Compound	Symmetry	System	Theory	Adsorption energy of OH by BEEF-vdW [eV]	Adsorption energy of Cl by BEEF-vdW [eV]	Adsorption energy of Cl less that of OH by BEEF-vdW [eV]
Ni4Al3Si	P21	(100) slab	BEEF-vdW, on RPBE's structures	-1.03	-1.51	-0.48
MgTi2B6	P6/mmm	(0001) slab	BEEF-vdW, on RPBE's structures	-2.41	-2.97	-0.56